hexagonal GaN, niobium replacing gallium (Nb_Ga), charge 0, spin 1, about C3v symmetry, nucleus: Ga with 4 N at 1.93 to 1.95 Å, 3.24 Å from the atom with the most spin, mean of 6 alike | DD-PBE0 on HSE06 geometries | ⁶⁹Ga quadrupole coupling constant: -4.24 MHz | ∫(ρ↑ − ρ↓) dV over the atom's Voronoi cell: 0.012 electrons
β-Ga₂O₃ (C2/m, #12), strontium replacing gallium (Sr_Ga), charge +2, spin 3/2, on the Ga site with 6 O at a mean 2.00 Å, about Cs symmetry, nucleus: Ga with 4 O at 1.81 to 1.88 Å, 1.88 Å from the atom with the most spin, mean of 2 alike | HSE06 (remark: a lower, rearranged state exists; a state with opposed spins is lower; the ground state is unsure) | ⁶⁹Ga quadrupole coupling constant: 22.7 MHz | η: 0.80 | ∫(ρ↑ − ρ↓) dV over the atom's Voronoi cell: -0.004 electrons | local s-channel spin population (PAW-sphere projection): -0.003 electrons | p-projected spin magnetization within the atom's PAW sphere: -0.006 electrons | d-orbital spin population in the atom's PAW sphere: 0.004 electrons